{"formula": "amorphous InGaZnO4 of low density (5.53 g/cm³)", "case": "Zn atom (bonded to 4 O; 3.67 Å from the defect) at an O vacancy (charge 0; the missing O was bonded to 1 In and 2 Ga; nearest metals Ga at 1.6 Å, In at 1.7 Å, Ga at 2.5 Å, Zn at 3.0 Å and Ga at 3.5 Å)", "xc": "HSE06 on r2SCAN geometries", "remark": "such values missed their lab check; a learned potential made the glass", "QCC C_Q for Zn-67 [MHz]": -15.5}